crystal  space group  theory  result
NiAs-type MgTe  -  Boltzmann equation in r²SCAN+rVV10  relative coherence contribution to the lattice thermal conductivity at room temperature (BTE, r2SCAN) 4.57 %; κL,max/κL,min at room temperature (r2SCAN, BTE) 1.49; smallest principal value of the lattice thermal conductivity tensor at room temperature from the Boltzmann transport equation with r²SCAN 2.52 W m⁻¹ K⁻¹; r2SCAN BTE mode-averaged phonon linewidth normalized by frequency at room temperature 4.62 %; r²SCAN+rVV10 κl,avg at room temperature 2.93 W m⁻¹ K⁻¹
iron cobalt germanide Fe3Co4Ge2  P-3m1, no. 164  r2SCAN  energy width of the hyperbolic regime 0.00 eV; C* (CIE L*C*h) 6; lightness index L* 79; CIELAB red–green component -2; CIE b* 5; smallest principal plasma frequency ħω_p 5.30 eV
barium gallium selenide BaGa2Se4  Cccm, no. 66  HSE06  magnetic moment per atom 0.00 Bohr magnetons per atom
K2Er2B2SeO10  P21/c  r2SCAN  cell volume per atom 12.0 Å3/atom
scandium palladium germanide ScPdGe  P-62m, no. 189  linear response in PBEsol  λ 0.55
platinum silicide Pt6Si5  P21/m, no. 11  r²SCAN, from the optical spectrum  free-carrier plasma frequency ωp 3.10 eV
titanium niobium carbide TiNb5C5  Cm, no. 8  r2SCAN  K0 246 GPa
strontium copper silicide Sr4Cu3Si  P-6m2, no. 187  r²SCAN+rVV10  ΔHf -0.20 eV/atom
Fe5Ni7  P4/mmm  r2SCAN  ΔHf -0.08 eV/atom
Ga2Cu2Se3S  C2, no. 5  r2SCAN  lattice thermal conductivity κa at room temperature from r2SCAN BTE calculations 7.38 W m⁻¹ K⁻¹; lattice contribution to the thermal conductivity along b at room temperature (Boltzmann transport, r2SCAN meta-GGA) 6.81 W m⁻¹ K⁻¹; phonon thermal conductivity along the c axis at room temperature from r2SCAN Boltzmann transport calculations 6.76 W m⁻¹ K⁻¹; thermal-conductivity-weighted median phonon mean free path at room temperature from r2SCAN BTE calculations 177.8 nm; average LTC at room temperature excluding isotope scattering, from r2SCAN Boltzmann transport calculations 7.08 W m⁻¹ K⁻¹; four-phonon (4ph) share of scattering among the phonons responsible for heat transport at room temperature from the Peierls–Boltzmann equation in r2SCAN 12.0 %
PdCrF6  P-1  HSE06  mean free path above which phonons carry half of the heat at room temperature (Boltzmann transport, HSE06) 28.0 nm; 4ph share of the total scattering rate of heat-carrying phonons at room temperature (HSE06 phonon BTE) 6.5 %
intermetallic Mg3Pt2Hg  P4/mmm, no. 123  r2SCAN  magnetic moment per atom 0.00 Bohr magnetons per atom